First-principles data

## trigonal In7GaSb5As3 in #156
r²SCAN results
formation enthalpy: -0.24 eV per atom

## orthorhombic La2Pt3In3 in #38
r²SCAN results
formation enthalpy: -0.81 eV per atom

## BaSrYFeO6 in F-43m
HSE results
remark: doubtful: it includes the strain energy of another functional's geometry
formation enthalpy: -2.48 eV per atom

## tetragonal PbHg2ZnTe4 in #115
PET-MAD-S 1.6+D3(BJ) (machine-learned potential) results
formation enthalpy: -0.27 eV per atom

## CaRhIn2 in Cmcm
r²SCAN results
formation enthalpy: -0.63 eV per atom

## orthorhombic Cu2CdSiS2Se2 in #42
LDA results
remark: doubtful: it includes the strain energy of another functional's geometry
formation enthalpy: -0.48 eV per atom

## cubic H8N2ClF in #216
GGA-PBEsol results
formation enthalpy: -0.80 eV per atom

## cubic NbAg3 in #225
WC results
formation enthalpy: 0.32 eV per atom